Compound, Space group, Case, Functional, Result, experimental value
cubic CaO₂, Pa-3, -, r2SCAN+rVV10, G 14 GPa; Young's modulus of elasticity 40 GPa, -
SrMn(CO3)2, R-3, -, r2SCAN+U, magnetization M 0.0 μB per atom, -
monoclinic KNaCu₆S₄, C2/m, -, r2SCAN+rVV10, crystallographic density D_x 4.75 g/cm³; ΔE vs. competing phases 24 meV atom⁻¹; cohesive energy 3.80 eV atom⁻¹, -
orthorhombic SrCu₂O₄, Fmmm, temperature: 300, Boltzmann equation in r2SCAN+U, "r2SCAN+U BTE lattice thermal conductivity κ_lat at 300 K, averaged over x, y and z 13.95 W/mK; smallest principal value of the r2SCAN+U lattice thermal conductivity tensor at 300 K 4.89 W/mK; maximum-to-minimum directional phonon thermal conductivity ratio at 300 K from r²SCAN+U 6.3; mean relative phonon linewidth at 300 K (r2SCAN+U) 1.7 %; coherence fraction κ_C/κ_L at 300 K (r2SCAN+U, BTE) 2.46 %", -
ScHf2ZrC4, R-3m, -, DFT (r2SCAN), ΔE_f -0.9 eV atom⁻¹, -
rhombohedral LaCo₄Sn₃Sb₉, R3, -, "AMSET without the carriers' screening of phonons (r2SCAN's bands fitted to HSE06's, with spin-orbit coupling)", "ratio of POP to total scattering rate for electrons in the pristine crystal at T = 300 K 96 %; n-type power factor anisotropy at 300 K (AMSET, best-axis peak over worst-axis value at the same doping) 1.0; AMSET power factor at 300 K and optimal electron doping along the most favourable axis 85.9 μW/(cm K²); electrical conductivity at an electron concentration of 10¹⁹ cm⁻³ and 300 K (AMSET) 273 S/cm; AMSET-calculated mobility at 300 K for an electron concentration of 10¹⁹ cm⁻³ 170 cm² V⁻¹ s⁻¹", -
wurtzite BeSe, -, -, hybrid DFT (HSE06), theoretical energy band gap 4.1 eV, "BeSe (adamantine, F-43m): band gap 4.3 eV (300 K)"
tetragonal RbAuAl₂Te₄, I4₁/acd, -, hybrid DFT (HSE06), theoretical energy band gap 2.2 eV, -